Calculations on CuGaSi₂As₄ (I4̄2m) with a calculation of effective masses (r2SCAN on HSE06's structure, without spin-orbit coupling) yield a depth of the highest opposite-spin valence state below the valence band maximum of 0.00 eV and a larger of the average electron and hole effective masses in r2SCAN of 0.30 m0.
Calculations on TiSnO₃ (R3̄) with a calculation of effective masses (r2SCAN on HSE06's structure, without spin-orbit coupling) yield a depth of the highest opposite-spin valence state below the valence band maximum of 0.00 eV.
Calculations on ordered CdSiSb₀.₅As₁.₅ (C2) with a calculation of effective masses (r2SCAN on HSE06's structure, without spin-orbit coupling) yield a depth of the highest opposite-spin valence state below the valence band maximum of 0.00 eV and a larger of the average electron and hole effective masses in r2SCAN of 0.25 m0.
With a calculation of effective masses (r2SCAN on HSE06+D3's structure, without spin-orbit coupling), we obtain for SnGeI4 (Pm) a depth of the highest opposite-spin valence state below the valence band maximum of 0.00 eV.
Calculations on monoclinic InGaO3 (C2/m) with a calculation of effective masses (r2SCAN on HSE06's structure, without spin-orbit coupling) yield a depth of the highest opposite-spin valence state below the valence band maximum of 0.00 eV.
With a calculation of effective masses (r2SCAN on HSE06+D3's structure, without spin-orbit coupling), we obtain for Na₂Sn₂S₃ (C2/m) a depth of the highest opposite-spin valence state below the valence band maximum of 0.00 eV.
Calculations on Mg2ZnPN (P4/mmm) with a calculation of effective masses (r2SCAN on HSE06's structure, without spin-orbit coupling) yield a depth of the highest opposite-spin valence state below the valence band maximum of 0.00 eV and a larger of the average electron and hole effective masses in r2SCAN of 0.37 m0.
Calculations on Sn₃O₄ (P2₁/c) with a calculation of effective masses (r2SCAN on HSE06's structure, without spin-orbit coupling) yield a depth of the highest opposite-spin valence state below the valence band maximum of 0.00 eV and a larger of the average electron and hole effective masses in r2SCAN of 1.43 m0.
Calculations on Zn₂P₂S₆ (C2/m) with r2SCAN+D4 yield a depth of the highest opposite-spin valence state below the valence band maximum of 0.00 eV.
Calculations on PdGeS3 (Pmma) with a calculation of effective masses (r2SCAN on HSE06+D3's structure, without spin-orbit coupling) yield a depth of the highest opposite-spin valence state below the valence band maximum of 0.00 eV.
With a calculation of effective masses (r2SCAN on HSE06's structure, without spin-orbit coupling), we obtain for AgCuZrS₃ (Pmma) a depth of the highest opposite-spin valence state below the valence band maximum of 0.00 eV and a larger of the average electron and hole effective masses in r2SCAN of 0.59 m0.